{"formula": "Ag2ZnSnSeS3", "sg": "Cm", "xc": "r2SCAN+rVV10", "mass density [g cm⁻³]": 5.12, "E_hull (compound itself excluded from the hull) [meV/atom]": 39, "cohesive energy Ec [eV/atom]": 3.37}